First-principles data

According to r²SCAN+rVV10, BaSr2Bi2 (space group P-3m1) (at 300 K) has a Λ_median of heat-carrying phonons of 25 nm, a median vg (heat carriers) of 1.7 km/s and a median phonon scattering time for heat-carrying modes of 13 ps. According to r2SCAN, zinc nitrate (Zn(NO3)2) (space group No. 148) has a specific isochoric heat capacity cv at T = 298 K of 0.729 kJ/(kg K).